First-principles data

| formula | symmetry | system | functional | remark | average electron effective mass [mₑ] |
|---|---|---|---|---|---|
| rhombohedral BaB₂GeO₆ | R-3 | - | SCAN | - | 1.22 |
| SrO6Br2 | C2/c | - | hybrid DFT (HSE06) | doubtful | 1.14 |
| C6H10N4O | P-1 | at 1 GPa | HSE06+D3 | doubtful | 3.45 |
| Pb4Sn2STe5 | P3m1 | - | DFT-PBEsol | doubtful: the gap is so narrow that the bands may be inverted | 0.11 |
| monoclinic Si₃CS₈ | C2 | - | PBEsol+D3(BJ) | - | 1.00 |
| monoclinic tin niobate | C2/c | -2.4% uniaxial strain along [100] | DFT (r2SCAN) | doubtful | 1.84 |
| rhombohedral tetraaluminium tricarbide | - | +3.6% shear strain between [1-100] and [11-20] | rMGGAC | doubtful | 0.36 |
| trigonal H₂Ca₂O₃ | P-3m1 | +1.6% uniaxial strain along [11-20] | hybrid DFT (HSE06) | - | 0.50 |